Task: estimate the GGA-PBEsol result for D019 Mg3Y [P63/mmc].
Answer: N(E) within ~0.2 eV of E$_F$ 0.856 states/eV per atom

Q: What does HSE give for V$_6$NiPt [Pm-3] (constrained to the Ta$_6$NiPt lattice)?
A: The N(E) within ~0.2 eV of E$_F$ is 0.974 states/eV per atom.

Q: What does TM give for TaGe2 [Fddd]?
A: The N(E) within ~0.2 eV of E$_F$ is 0.326 states/eV per atom.

Q: What does OFR2 give for LiMgLaPd2 [I-4m2] (+1.6% uniaxial strain along [100])?
A: The N(E) within ~0.2 eV of E$_F$ is 0.481 states/eV per atom, the energy relative to the unstrained structure is 0.701 meV atom⁻¹ and the uniaxial stress (+ tensile, − compressive) is 0.986 GPa.

Task: estimate the r²SCAN result for CuPtF$_6$ [R-3].
Answer: N(E) within ~0.2 eV of E$_F$ 0.647 states/eV per atom, DOS spin polarization near E$_F$ -100 % and largest local magnetic moment (spin contribution) 0.793 μ_B

Q: What does r²SCAN give for Ba$_2$AlAu [P3m1] (constrained to the Ba$_2$MgAu lattice)?
A: The N(E) within ~0.2 eV of E$_F$ is 1.159 states/eV per atom, the mean Fermi speed is 2.611 10⁵ m/s, the intraband plasma frequency ω$_p$ (isotropic average) is 2.443 eV, the basal-plane Drude plasma energy ħω_p is 2.511 eV, the intraband plasma energy for polarisation parallel to the c axis is 2.302 eV and the ρ$_{0λ}$ averaged over transport directions is 26.86 10⁻¹⁶ Ω m².

Task: estimate the GGA-PBEsol result for Ti$_2$MoGe$_2$ [C2/m].
Answer: N(E) within ~0.2 eV of E$_F$ 0.715 states/eV per atom, intraband plasma frequency ω$_p$ (isotropic average) 4.078 eV and ρ$_{0λ}$ averaged over transport directions 12.41 10⁻¹⁶ Ω m²

Q: What does r²SCAN give for NbPt$_2$Cu [Pmmm] (constrained to the WPt$_2$Cu lattice)?
A: The N(E) within ~0.2 eV of E$_F$ is 0.495 states/eV per atom and the mean Fermi speed is 6.079 10⁵ m/s.

Task: estimate the AM05 result for AgCu$_2$Al$_2$ [P3m1].
Answer: N(E) within ~0.2 eV of E$_F$ 0.248 states/eV per atom

Task: estimate the HISS result for L12 Mg$_3$In [Pm-3m].
Answer: N(E) within ~0.2 eV of E$_F$ 0.330 states/eV per atom and mean Fermi speed 12.02 10⁵ m/s

Q: What does r²SCAN give for MgLaPt$_2$P$_2$ [P-3m1] (constrained to the MgLaNi$_2$P$_2$ lattice)?
A: The N(E) within ~0.2 eV of E$_F$ is 0.327 states/eV per atom.

Task: estimate the BLYP result for HfReSi [P-62m].
Answer: N(E) within ~0.2 eV of E$_F$ 0.266 states/eV per atom

Task: estimate the HSE result for Nb6Mo [C2/m].
Answer: N(E) within ~0.2 eV of E$_F$ 1.001 states/eV per atom

Q: What does r²SCAN give for Ta$_2$Cu [I4/mmm]?
A: The N(E) within ~0.2 eV of E$_F$ is 0.706 states/eV per atom and the mean Fermi speed is 4.999 10⁵ m/s.

Q: What does GGA-PBEsol give for TiMnPb [P6$_3$/mmc] (remark: doubtful)?
A: The N(E) within ~0.2 eV of E$_F$ is 0.892 states/eV per atom, the DOS spin polarization near E$_F$ is -23.57 %, the elastic tensor component C$_{11}$ is 134.3 GPa, the elastic tensor component C$_{12}$ is 156.4 GPa, the elastic tensor component C$_{13}$ is 37.44 GPa and the elastic tensor component C$_{33}$ is 184.0 GPa.

Q: What does DFT-LDA give for NbMnTe$_4$ [P2/m]?
A: The N(E) within ~0.2 eV of E$_F$ is 0.728 states/eV per atom, the DOS spin polarization near E$_F$ is 1.74 % and the largest local magnetic moment (spin contribution) is 3.192 μ_B.